Computed values

## VNbSrO6 [Pna21]
DFT-r2SCAN results
density: 4.68 g/cm³
cohesive energy: 6.27 eV/atom